Computed values

4H-SiC (P63mc), Ir on Si's site, 4H polytype, charge -1, spin 1, on the hexagonal site of Si, about Cs symmetry, nucleus: Ir with 4 C at 2.01 to 2.08 Å, part of the defect and with the most spin by HSE06 (remark: transition-metal guests' couplings missed their lab check; the ground state is unsure; much of the isotropic part may be the PAW potential's error; the PAW potential made test molecules' isotropic parts too large; the orbital term is left out, and may be large; the isotropic part lacks core polarization; in a test radical the isotropic part was over 25% off the all-electron value) → smallest-magnitude principal value of the ¹⁹³Ir hyperfine tensor -10.3 MHz, ¹⁹³Ir A-tensor principal component (middle by magnitude) -22.4 MHz, principal ¹⁹³Ir hyperfine coupling constant (largest in magnitude) -56.0 MHz
monoclinic ZrO2 (#14), substitutional iridium impurity at the zirconium site, charge -2, spin 1/2, about C1 symmetry, nucleus: Ir with 4 O at 1.93 to 2.07 Å and 1 Zr at 2.83 Å, part of the defect and with the most spin by HSE06 (remark: transition-metal guests' couplings missed their lab check; this charge is never the stable one; much of the isotropic part may be the PAW potential's error; the PAW potential made test molecules' isotropic parts too large; the orbital term is left out, and may be large; the isotropic part lacks core polarization; in a test radical the isotropic part was over 25% off the all-electron value) → smallest-magnitude principal value of the ¹⁹³Ir hyperfine tensor -16.9 MHz, ¹⁹³Ir A-tensor principal component (middle by magnitude) -19.1 MHz, principal ¹⁹³Ir hyperfine coupling constant (largest in magnitude) -84.6 MHz